Calculated properties

Compound	Case	Theory	Height of B above the clean surface's top atoms [Å]	Distance from B to the nearest Nb [Å]	Bader charge of B [e]
interstitial B in the Nb(110) subsurface	B in its lowest-energy position at depths up to 2.15 Å, 1.6 atoms nm⁻²	rev-vdW-DF2	-0.87	2.10	-1.34